DFT results

SevenNet-l3i5 (machine-learned potential) predicts that ordered Sc₀.₈In₀.₂N(010) [Immm, #71] (film 4.5 angstroms in thickness) has a γ_surf of 0.91 J/m². DFT (PBEsol) gives ordered Cd₀.₅Zn₀.₅O(010) [Pmc2₁, #26] (film 12.0 angstroms in thickness) a γ_surf of 0.86 J/m². MACE-MPA-0 (machine-learned potential) predicts that HfZrTiN₃(010) [Imm2, #44] (film 9.0 angstroms in thickness) has a γ_surf of 1.33 J/m². SevenNet-l3i5 (machine-learned potential) predicts that the (110) surface of Fe3Ni [Fm-3m] (6.0 Å film) has a γ_surf of 2.15 J/m². DFT (PBE) gives the (11-20) surface of Zn5S3Se2 [R3m] (5.9 Å film) a γ_surf of 0.36 J/m². DFT (LDA) predicts that B₂NAs(010) [C2/m, #12] (film 5.3 angstroms in thickness) (remark: doubtful: it includes the strain energy of another functional's geometry) has a γ_surf of 1.17 J/m². DFT (PBEsol) gives the (111) surface of vacancy-ordered double perovskite cesium hexachlorotellurate(IV) [Fm-3m, #225] (film 12.5 angstroms in thickness) (remark: doubtful: it includes the strain energy of another functional's geometry) a γ_surf of 0.06 J/m². Stillinger-Weber (force field) predicts that 2H-zinc monosulfide(10-10) (film 9.8 angstroms in thickness) has a γ_surf of 1.03 J/m². DFT (PBEsol) gives RuNiGe₂(010) [Pmn2₁, #31] (film 17.0 angstroms in thickness) (remark: doubtful: it includes the strain energy of another functional's geometry) a γ_surf of 2.57 J/m². As measured, TiO2 (rutile, P42/mnm) has a mean surface energy of 2.2 J/m² (anhydrous surface). r²SCAN+rVV10 predicts that rutile titanium(IV) oxide(100) [P4₂/mnm, #136] (film 9.2 angstroms in thickness) (remark: doubtful: it includes the strain energy of another functional's geometry) has a γ_surf of 1.19 J/m². DFT (PBEsol) predicts that the (10-10) surface of CaGa2 [P63/mmc] (7.7 Å film) has a γ_surf of 1.46 J/m². SevenNet-l3i5 (machine-learned potential) predicts that the (11-20) surface of InGaZnO₄ (indium gallium zinc oxide) [R3m, #160] (film 5.0 angstroms in thickness) (remark: doubtful: the cell's symmetry or starting geometry may have kept it from a lower structure) has a γ_surf of 1.06 J/m². DFT (PBEsol) predicts that the (11-20) surface of TlAlPAs [P3m1] (4.1 Å film) has a γ_surf of 0.49 J/m². DFT (PBE) predicts that the (001) surface of IrCoSi2 [P21] (4.6 Å film) has a γ_surf of 1.46 J/m². DFT (PBE) gives the (100) surface of HfO2 [P42/nmc] (19.7 Å film) a γ_surf of 1.06 J/m². PET-OMAD-S+D3(BJ) (machine-learned potential) predicts that Al₅InP₆(010) [Cm, #8] (film 5.9 angstroms in thickness) has a γ_surf of 1.31 J/m².